PbHf2Ca3O9 (space group P-3m1)
functional: PBEsol0
calculated band-gap energy: 5.35 eV

rubidium hexafluorotantalate (space group Fm-3m), +2% strain applied along the [111] axis
functional: HSE06
calculated band-gap energy: 8.81 eV

Rh2LaSi2N (space group I4/mmm), +3% equibiaxial strain in (100)
functional: HISS
calculated band-gap energy: 0.00 eV

ScC2 (space group P6/mmm)
functional: HSE06
calculated band-gap energy: 0.00 eV